DFT results

non-SCC DFTB (tight binding) gives SiC (P-6m2) an energy relative to the P3m1 structure of 1214 meV/atom.